An O atom (neighbours Ga at 1.90 Å (which has 4 O), Ga at 1.95 Å (4 O), Ga at 1.98 Å (4 O); 2.73 Å from the defect) at an O vacancy holding one H (charge -1; as H on metal; the missing O was bonded to 1 Ga and 3 Zn; nearest metals Zn at 2.0 Å, Ga at 2.2 Å, Zn at 2.5 Å, Zn at 2.5 Å and Zn at 2.7 Å) in reduced-density amorphous InGaZnO4 (ρ = 5.53 g cm⁻³) was studied in HSE06 ΔSCF on r²SCAN geometries (remark: not checked against measurements; a learned potential made the glass; it may ionize in a larger cell; metals trap two of the electrons, and in HSE06 such forms are almost never as stable as charge +1; without the cell's charged background, about 0.2 eV higher per unit of positive charge), where its core-level O 1s binding-energy shift (relative to its element's mean in the defect-free film) equals 0.65 eV.